{"compound": "the gas-phase reaction GaMe2Cl + H2O → GaMeCl(OH) + CH4", "method": "ωB97M-V//PBE0-D3(BJ) in PySCF", "remark": "not checked against measurements", "enthalpy of reaction at 298 K [kJ mol⁻¹]": -71.3}
{"compound": "ZnO (hexagonal, P63mc) with 6.25% Al occupancy on the Zn site (2.6×10²¹ cm⁻³)", "system": "periodic neutral impurities, r2SCAN lattice of the undoped host, spin-orbit coupling neglected", "method": "TASK on r2SCAN geometries", "remark": "the same calculation in HSE06 missed its lab check", "theoretical bandgap shift of the undoped host with the same number of added electrons and a uniform compensating background [eV]": -0.145, "blue shift of the absorption edge of the undoped host at the same electron concentration in jellium [eV]": 1.833, "m*_e,opt of the undoped host at matched carrier density with jellium compensation [m_e]": 0.556, "Drude plasma frequency of the pristine host with the same electron concentration and a uniform compensating background [eV]": 2.56}
{"compound": "gas-phase reaction Ni(C2H4)(CO)3 → Ni(C2H4)(CO)2 + CO", "method": "CCSD(T)//PBE0-D3(BJ)", "bond dissociation enthalpy at 298 K [kJ mol⁻¹]": 79.9}
{"compound": "aqueous-phase Ge–H bond breaking by F⁻ attack on a Ge(GeH3)2(OH)–H cluster representing germanium", "system": "3 further explicit waters, etchant at 1 mol/L, a second alternative to the lowest path found, direct path with no adduct", "method": "PBE0-D3(BJ)/SMD//B3LYP-D4", "remark": "this method missed its lab check; ωB97M-V's barriers for Ge and SiGe are far above those from measured etch rates", "ΔG‡(25 °C, largest rise from reactants or any earlier minimum) [kJ mol⁻¹]": 143.5}
{"compound": "(10-14) facet of MgCl2", "system": "reaction Mg* + 2 Cl* + 2 HNMe2(g) → Mg vacancy + Mg(NMe2)2(g) + 2 HCl(g) at a top Mg atom (originally bonded to 5 Cl), A = 1.56 nm² per surface cell", "method": "r2SCAN+rVV10", "remark": "this method missed its lab check on which materials etch", "net reaction energy per atom removed [eV]": 6.72}
{"compound": "freestanding 6-cation-layer (-201) slab cleaved from bulk C2/m β-Ga2O3", "system": "indexed using lattice parameters 12.2, 3.0 and 5.8 Å, 2×1 simulation cell, 2 HF per 45 Å² added to each of the two surfaces", "method": "one-shot HSE06 on r2SCAN+rVV10 orbitals and geometries", "remark": "not checked against measurements; sensitive to the arrangement of H; the k-mesh can miss a band edge", "mean IE of the two faces [eV]": 7.96, "electron affinity averaged over both surfaces [eV]": 3.54, "theoretical band-gap energy (counting any surface states) [eV]": 4.42}
{"compound": "one Hf atom on free-standing monolayer 1T-ZrS2 with one S vacancy in the upper face", "system": "at the transition state for passing through", "method": "r2SCAN+rVV10", "remark": "the spin state depends on the k-mesh", "Hirshfeld spin population of Hf, N↑ − N↓ [μB]": 0.00, "total spin moment of the cell [μB]": 2}
{"compound": "Ta", "space_group": "Im-3m", "system": "in compression along [111], other stresses relaxed", "method": "r²SCAN", "remark": "past the first instability in r2SCAN", "ε_trans along [1-10] at ε_axial = −10% [%]": 4.1, "ε_trans along [1-10] at ε_axial = −12% [%]": 5.0, "ε_trans along [1-10] at ε_axial = −14% [%]": 5.7, "ε_trans along [1-10] at ε_axial = −16% [%]": 6.3, "ε_trans along [1-10] at ε_axial = −18% [%]": 7.1, "ε_trans along [1-10] at ε_axial = −20% [%]": 7.6}
{"compound": "ordered Ge0.25Si0.75", "space_group": "#115", "system": "point defect K_{Si}, ordered alloy, Wyckoff position 2g with 2 Si and 2 Ge neighbors at an average distance of 2.38 Å, most favorable growth conditions for this defect, Δμ_K = -0.58 eV, Δμ_Si = 0 eV", "method": "r2SCAN with HSE06 band edges", "remark": "not converged with the cell's size; not checked against measurements", "ΔE_f(q = +1) with the Fermi energy at the VBM [eV]": 4.46, "ΔE_f(q = 0) with the Fermi energy at the VBM [eV]": 4.73, "ΔE_f(q = -1) with the Fermi energy at the VBM [eV]": 5.74, "ΔE_f(q = -2) with the Fermi energy at the VBM [eV]": 6.61, "midgap formation energy [eV]": 4.73}
{"compound": "amorphous GeO2 network", "system": "reaction Ge-O + H2O → Ge-OH + H-O of one molecule with one Ge-O bond, one representative site, d(Ge–O) = 1.76 Å, ∠Ge–O–Ge = 126°, attacked Ge bound to 4 O, leaving O to 2 Ge", "method": "r2SCAN+rVV10", "remark": "a learned potential made the glass; other bonds change too", "zero-point correction ΔE_ZPE for the intact molecule adjacent to the bond before reaction (vs. isolated molecule and pristine glass) [eV]": 0.12, "ZPE-corrected minus uncorrected reaction energy (both measured from the free gas and the empty glass) [eV]": 0.12}
{"compound": "(Y,Ta)-codoped Hf0.5Zr0.5O2 in the non-polar Pbcn phase, with Y on 3.12% and Ta on 3.12% of cation sites", "system": "stress-free, Hf15Zr15YTaO64 SQS supercell, one configuration", "method": "GGA-PBEsol", "remark": "not checked against measurements", "energy relative to the polar orthorhombic Pca2_1 phase [meV per formula unit]": 79.5}
{"compound": "amorphous Al2O3 with 7.2 OH/nm²", "system": "reaction Mo(MeCp)(CO)2(NO) → Mo(MeCp)(CO)(NO)* + CO (Mo(MeCp)(CO)2(NO) = dicarbonyl(methylcyclopentadienyl)(nitrosyl)molybdenum) at a full inhibitor layer of aniline (bound by aniline + OH* → C6H6N* + H2O; 4.5 per nm²), 1.11 nm² supercell, gas pressure 10 Pa", "method": "transition-state theory on ωB97M-V//r2SCAN+rVV10", "remark": "not checked against measurements; a structure isn't fully relaxed; a surface atom is drawn up, over an unknown barrier; from a constrained structure, not a true saddle; one patch of a glass that a learned potential made; the slab has a lower form; with estimated vibrations", "common logarithm of the forward reaction rate coefficient (per second, from the adsorbed state) at 250 °C": -49.0}